DFT results

Calculations on a 4-layer stack of BN in Ab Ca Bc Cb stacking (sites lettered from the bottom, anions in capitals) with r2SCAN+rVV10 (remark: not checked against measurements) yield an interlayer binding energy Eb per interface of 21.19 meV/Å^2, a change in electrostatic potential from the bottom vacuum to the top vacuum of -243.6 mV and a 2D electric polarization along the upward surface normal of -2.157 pC/m.